Crystal & Symmetry & Case & experiment & Functional & Remark & Result \\
\hline
InGaSe2 (indium gallium selenide) & - & two-dimensional (2D) nanosheet & - & DFT (PBEsol) & - & lowest optical phonon at the zone centre (negative if imaginary) 44.32 cm⁻¹ \\
ZrCoP (zirconium cobalt phosphide) & F-43m & - & - & SevenNet-0 (machine-learned potential) & - & lowest optical phonon at the zone centre (negative if imaginary) 201.7 cm⁻¹ \\
cubic KTO & - & -4.5% uniaxial strain along [111] & unstrained KTaO3 (Pm-3m): electronic permittivity 4.592; unstrained KTaO3 (cubic perovskite, Pm-3m): refractive index 2.24 (at 633 nm, 298 K) & r2SCAN meta-GGA & - & lowest optical phonon at the zone centre (negative if imaginary) 57.10 cm⁻¹; mean electronic relative permittivity 4.909; long-wavelength refractive index (mean over directions) 2.216; birefringence (extraordinary less ordinary index) -0.048 \\
Ti4ZnGeC2 & P-6m2 & - & - & PET-MAD-S 1.6 (machine-learned potential) & - & lowest optical phonon at the zone centre (negative if imaginary) 90.85 cm⁻¹ \\
Al2 As2 B1 Sb1 & Imm2 & - & - & MACE-MPA-0+D3(BJ) (machine-learned potential) & - & lowest optical phonon at the zone centre (negative if imaginary) 93.11 cm⁻¹ \\
Pd5AlI2 & - & sheet, +1.5% uniaxial strain in its plane, at right angles to a shortest lattice vector & - & DFT (PBEsol) & - & lowest optical phonon at the zone centre (negative if imaginary) 58.96 cm⁻¹ \\
Ru2NiSi6 & I4/mmm & - & - & PET-OMat-S (machine-learned potential) & - & lowest optical phonon at the zone centre (negative if imaginary) 95.08 cm⁻¹ \\
In4 S1 Se3 & P3m1 & - & - & SevenNet-0+D3(BJ) (machine-learned potential) & - & lowest optical phonon at the zone centre (negative if imaginary) 18.10 cm⁻¹ \\
hcp palladium & - & - & - & SevenNet-0 (machine-learned potential) & - & lowest optical phonon at the zone centre (negative if imaginary) 77.38 cm⁻¹ \\
Sc3AlN4 (scandium aluminum nitride) & P4/mmm & +2.4% uniaxial strain along [110], other dimensions held & - & DFT (PBEsol) & doubtful & lowest optical phonon at the zone centre (negative if imaginary) -172.0 cm⁻¹ \\
BaSrZr2O6 & Amm2 & - & - & SevenNet-0 (machine-learned potential) & - & lowest optical phonon at the zone centre (negative if imaginary) -32.43 cm⁻¹ \\
B2 HfOs & - & +2% biaxial strain in the (111) plane, other dimensions held & - & MACE-MPA-0 (machine-learned potential) & - & lowest optical phonon at the zone centre (negative if imaginary) 117.1 cm⁻¹ \\
La2ZnHfO6 (lanthanum zinc hafnium oxide) & Fm-3m & - & - & MACE-MPA-0 (machine-learned potential) & - & lowest optical phonon at the zone centre (negative if imaginary) -270.6 cm⁻¹ \\
tungsten disulfide & - & two-dimensional (2D) nanosheet, on the lattice of WSe2 & - & PET-OMat-S (machine-learned potential) & - & lowest optical phonon at the zone centre (negative if imaginary) 272.7 cm⁻¹ \\
Al2 N1 P1 & P3m1 & - & - & DFT-LDA & - & lowest optical phonon at the zone centre (negative if imaginary) 148.8 cm⁻¹ \\
bismuth bromide & - & two-dimensional (2D) nanosheet & - & PET-OMat-S (machine-learned potential) & - & lowest optical phonon at the zone centre (negative if imaginary) 29.18 cm⁻¹ \\
Na6PBi & P-6m2 & - & - & DFT (PBEsol) & - & lowest optical phonon at the zone centre (negative if imaginary) 53.73 cm⁻¹ \\
TiPI & P3m1 & - & - & PBE+D3(BJ) & - & lowest optical phonon at the zone centre (negative if imaginary) 115.0 cm⁻¹ \\
Cu-Au-Sn compound CuAuSn8 & C222 & - & - & SevenNet-0 (machine-learned potential) & - & lowest optical phonon at the zone centre (negative if imaginary) 20.08 cm⁻¹ \\
B11 ZrAg & P4/nmm & -0.5% biaxial strain in the (100) plane & - & EAM (force field) & - & lowest optical phonon at the zone centre (negative if imaginary) 116.0 cm⁻¹ \\
lead(II) iodide & - & two-dimensional (2D) nanosheet, +1% biaxial strain in its plane & - & PBE+D3(BJ) & - & lowest optical phonon at the zone centre (negative if imaginary) 60.99 cm⁻¹ \\
Li2Co3TaO8 (lithium cobalt tantalum oxide) & R-3m & - & - & MACE-MPA-0 (machine-learned potential) & - & lowest optical phonon at the zone centre (negative if imaginary) 93.78 cm⁻¹ \\
ZrGa2-type TiAl2 & - & +2% uniaxial strain along [010], other dimensions held & - & PET-OMAD-S (machine-learned potential) & - & lowest optical phonon at the zone centre (negative if imaginary) 206.0 cm⁻¹ \\
C1 Hf1 Mo1 N1 & R3m & - & - & PET-OMat-S (machine-learned potential) & - & lowest optical phonon at the zone centre (negative if imaginary) 48.60 cm⁻¹ \\
Co-Ni-Sn compound CoNiSn2 & Pmm2 & - & - & MACE-MPA-0 (machine-learned potential) & doubtful: it relaxed to a cell whose proportions differ from the given one's by over 8% & lowest optical phonon at the zone centre (negative if imaginary) 70.81 cm⁻¹ \\
GaAlSb2 & R3m & - & - & PET-OMAD-S (machine-learned potential) & - & lowest optical phonon at the zone centre (negative if imaginary) 46.75 cm⁻¹ \\
Ni3Cu3Al2 & P-4m2 & - & - & DFT (PBEsol) & - & lowest optical phonon at the zone centre (negative if imaginary) 153.3 cm⁻¹ \\
1T-tin diselenide & - & -1.5% uniaxial strain along [0001] & - & PBE+D3(BJ) & - & lowest optical phonon at the zone centre (negative if imaginary) 126.6 cm⁻¹ \\
Cd2HgS3 (cadmium mercury sulfide) & Imm2 & -1.5% biaxial strain in the (001) plane & - & MACE-MPA-0+D3(BJ) (machine-learned potential) & - & lowest optical phonon at the zone centre (negative if imaginary) 27.53 cm⁻¹ \\
InAuSb2 (indium gold antimonide) & P-4m2 & - & - & DFT (PBEsol) & - & lowest optical phonon at the zone centre (negative if imaginary) 33.87 cm⁻¹ \\
TaNbC2 (tantalum niobium carbide) & R-3m & at 6 GPa & - & PET-OMat-S (machine-learned potential) & - & lowest optical phonon at the zone centre (negative if imaginary) 102.6 cm⁻¹ \\
Al1 Bi1 Ga1 P1 & Pmm2 & - & - & DFT (PBE) & - & lowest optical phonon at the zone centre (negative if imaginary) 59.91 cm⁻¹ \\